| Crystal | Symmetry | Method | Result |
|---|---|---|---|
| GaTa5Ge2 | I4/mcm, #140 | DFT (r2SCAN) | imaginary dielectric function ε_2 (interband only) at 3 eV 17; imaginary dielectric function ε_2 (interband only) at 5 eV 12 |
| Sc2MgGa | Fm-3m | DFT (r2SCAN) | imaginary dielectric function ε_2 (interband only) at 3 eV 12; imaginary dielectric function ε_2 (interband only) at 5 eV 7.7 |
| Ga3Y8Te4S | R-3m, #166 | r2SCAN+rVV10 | imaginary dielectric function ε_2 (interband only) at 3 eV 9.0; imaginary dielectric function ε_2 (interband only) at 5 eV 8.8 |
| ZnNiY3 | Fmmm, #69 | DFT (r2SCAN) | imaginary dielectric function ε_2 (interband only) at 3 eV 11; imaginary dielectric function ε_2 (interband only) at 5 eV 5.9 |
| Ir3Rh3Mo2 | Amm2, #38 | DFT (r2SCAN) | imaginary dielectric function ε_2 (interband only) at 0.5 eV 79; imaginary dielectric function ε_2 (interband only) at 0.75 eV 63; imaginary dielectric function ε_2 (interband only) at 1 eV 49; imaginary dielectric function ε_2 (interband only) at 1.25 eV 41; imaginary dielectric function ε_2 (interband only) at 1.5 eV 45; imaginary dielectric function ε_2 (interband only) at 2 eV 50 |
| L12 Mn3Ge | Pm-3m | DFT (r2SCAN) | imaginary dielectric function ε_2 (interband only) at 0.5 eV 68; imaginary dielectric function ε_2 (interband only) at 0.75 eV 53; imaginary dielectric function ε_2 (interband only) at 1 eV 47; imaginary dielectric function ε_2 (interband only) at 1.25 eV 39; imaginary dielectric function ε_2 (interband only) at 1.5 eV 26; imaginary dielectric function ε_2 (interband only) at 2 eV 23 |
| GaCaSr | Pnma, #62 | DFT (r2SCAN) | imaginary dielectric function ε_2 (interband only) at 3 eV 4.5; imaginary dielectric function ε_2 (interband only) at 5 eV 3.5 |
| Ga2MnNb6 | P-62m, #189 | DFT (r2SCAN) | imaginary dielectric function ε_2 (interband only) at 0.5 eV 75; imaginary dielectric function ε_2 (interband only) at 0.75 eV 66; imaginary dielectric function ε_2 (interband only) at 1 eV 44; imaginary dielectric function ε_2 (interband only) at 1.25 eV 33; imaginary dielectric function ε_2 (interband only) at 1.5 eV 32; imaginary dielectric function ε_2 (interband only) at 2 eV 24 |
| CuPdTi | I4mm, #107 | DFT (r2SCAN) | imaginary dielectric function ε_2 (interband only) at 3 eV 23; imaginary dielectric function ε_2 (interband only) at 5 eV 9.2 |
| In3SeS3 | I-43m | DFT (r2SCAN) | imaginary dielectric function ε_2 (interband only) at 3 eV 5.1; imaginary dielectric function ε_2 (interband only) at 5 eV 11 |
| Zn4NbHf | F-43m, #216 | DFT (r2SCAN) | imaginary dielectric function ε_2 (interband only) at 3 eV 14; imaginary dielectric function ε_2 (interband only) at 5 eV 9.0 |
| Zn9Au2Zr3 | Immm, #71 | DFT (r2SCAN) | imaginary dielectric function ε_2 (interband only) at 0.5 eV 76; imaginary dielectric function ε_2 (interband only) at 0.75 eV 50; imaginary dielectric function ε_2 (interband only) at 1 eV 40; imaginary dielectric function ε_2 (interband only) at 1.25 eV 37; imaginary dielectric function ε_2 (interband only) at 1.5 eV 24; imaginary dielectric function ε_2 (interband only) at 2 eV 19 |
| PtPdSrBa | Amm2, #38 | DFT (r2SCAN) | imaginary dielectric function ε_2 (interband only) at 3 eV 10; imaginary dielectric function ε_2 (interband only) at 5 eV 5.1 |
| PdSc6P2S3 | C2/m, #12 | DFT (r2SCAN) | imaginary dielectric function ε_2 (interband only) at 0.5 eV 51; imaginary dielectric function ε_2 (interband only) at 0.75 eV 32; imaginary dielectric function ε_2 (interband only) at 1 eV 25; imaginary dielectric function ε_2 (interband only) at 1.25 eV 18; imaginary dielectric function ε_2 (interband only) at 1.5 eV 11; imaginary dielectric function ε_2 (interband only) at 2 eV 6.7 |
| RhPd2Se2 | Ibam, #72 | DFT (r2SCAN) | imaginary dielectric function ε_2 (interband only) at 0.5 eV 40; imaginary dielectric function ε_2 (interband only) at 0.75 eV 41; imaginary dielectric function ε_2 (interband only) at 1 eV 32; imaginary dielectric function ε_2 (interband only) at 1.25 eV 28; imaginary dielectric function ε_2 (interband only) at 1.5 eV 26; imaginary dielectric function ε_2 (interband only) at 2 eV 23 |
| Ag5TlTe4 | Immm, #71 | r2SCAN+rVV10 | imaginary dielectric function ε_2 (interband only) at 0.5 eV 31; imaginary dielectric function ε_2 (interband only) at 0.75 eV 20; imaginary dielectric function ε_2 (interband only) at 1 eV 16; imaginary dielectric function ε_2 (interband only) at 1.25 eV 10; imaginary dielectric function ε_2 (interband only) at 1.5 eV 6.1; imaginary dielectric function ε_2 (interband only) at 2 eV 5.7 |
| MgHf4In5 | P4/mmm | DFT (r2SCAN) | imaginary dielectric function ε_2 (interband only) at 0.5 eV 68; imaginary dielectric function ε_2 (interband only) at 0.75 eV 39; imaginary dielectric function ε_2 (interband only) at 1 eV 28; imaginary dielectric function ε_2 (interband only) at 1.25 eV 25; imaginary dielectric function ε_2 (interband only) at 1.5 eV 21; imaginary dielectric function ε_2 (interband only) at 2 eV 21 |
| SnAu3Ba | P4/nmm, #129 | DFT (r2SCAN) | imaginary dielectric function ε_2 (interband only) at 0.5 eV 27; imaginary dielectric function ε_2 (interband only) at 0.75 eV 24; imaginary dielectric function ε_2 (interband only) at 1 eV 27; imaginary dielectric function ε_2 (interband only) at 1.25 eV 21; imaginary dielectric function ε_2 (interband only) at 1.5 eV 19; imaginary dielectric function ε_2 (interband only) at 2 eV 12 |
| PdCoCuS4 | Imma, #74 | DFT (r2SCAN) | imaginary dielectric function ε_2 (interband only) at 0.5 eV 0.90; imaginary dielectric function ε_2 (interband only) at 0.75 eV 8.2; imaginary dielectric function ε_2 (interband only) at 1 eV 13; imaginary dielectric function ε_2 (interband only) at 1.25 eV 16; imaginary dielectric function ε_2 (interband only) at 1.5 eV 22; imaginary dielectric function ε_2 (interband only) at 2 eV 18 |
| Zn2Rh4Y2B | I4/mmm, #139 | DFT (r2SCAN) | imaginary dielectric function ε_2 (interband only) at 3 eV 12; imaginary dielectric function ε_2 (interband only) at 5 eV 9.5 |
| ZnAuPt2 | P4/mmm, #123 | DFT (r2SCAN) | imaginary dielectric function ε_2 (interband only) at 0.5 eV 30; imaginary dielectric function ε_2 (interband only) at 0.75 eV 21; imaginary dielectric function ε_2 (interband only) at 1 eV 18; imaginary dielectric function ε_2 (interband only) at 1.25 eV 15; imaginary dielectric function ε_2 (interband only) at 1.5 eV 13; imaginary dielectric function ε_2 (interband only) at 2 eV 17 |
| CuY2S4 | P2_1/m, #11 | DFT (r2SCAN) | imaginary dielectric function ε_2 (interband only) at 0.5 eV 0.00; imaginary dielectric function ε_2 (interband only) at 0.75 eV 0.00; imaginary dielectric function ε_2 (interband only) at 1 eV 0.11; imaginary dielectric function ε_2 (interband only) at 1.25 eV 0.41; imaginary dielectric function ε_2 (interband only) at 1.5 eV 0.95; imaginary dielectric function ε_2 (interband only) at 2 eV 1.6 |
| Zr5GaSb3 | P63/mcm | DFT (r2SCAN) | imaginary dielectric function ε_2 (interband only) at 3 eV 14; imaginary dielectric function ε_2 (interband only) at 5 eV 12 |
| Zn5Pt4Y2 | Fmmm, #69 | DFT (r2SCAN) | imaginary dielectric function ε_2 (interband only) at 3 eV 10; imaginary dielectric function ε_2 (interband only) at 5 eV 7.3 |